DFT results

Task: estimate the SOGGA result for ZrTiSn2Se2 (P4mm).
Answer: bulk modulus B_0 106 GPa